First-principles data

[HSE] ZrNiCuSi2 in I-4m2, -1.2% [100] uniaxial strain: density of states within about 0.2 eV of the Fermi level = 0.195 states/eV per atom, energy relative to the unstrained cell = 1.293 meV/atom, uniaxial stress, positive in tension = -2.413 GPa